phosphosilicate glass (P/Si molar ratio 0.125, simulated as Si32P4O74), reaction P=O + HF → P(F)-OH of one molecule with one P=O bond, at one 1.45 Å bond picked for a low transition state, with the attacked P bonded to 4 O, and the double bond's O to 1 P, at the transition state / r²SCAN+rVV10 (remark: the glass is a bond-switching model; other bonds change too; the highest of 2 saddles) / distance from the attacked P to the double bond's O 1.57 Å / r(P_attacked–F_molecule) 1.96 Å / distance d(F–H) between the molecule's F and the H being transferred 2.05 Å / distance from the double bond's O to the transferred H 0.97 Å
Si28B6P4O75 model of BPSG with three B and two P for every 14 Si, reaction P=O + HF → P(F)-OH of one molecule with one P=O bond, at one 1.45 Å bond picked as typical, with the attacked P bonded to O at 1.45, O at 1.57, O at 1.57 and O at 1.58 Å, and the double bond's O to P at 1.45 Å, the 2nd of 2 such, with the molecule beside it, before it reacts / r²SCAN+rVV10 (remark: the glass is a bond-switching model) / distance from the attacked P to the double bond's O 1.47 Å / r(P_attacked–F_molecule) 3.46 Å / distance d(F–H) between the molecule's F and the H being transferred 0.97 Å / distance from the double bond's O to the transferred H 1.56 Å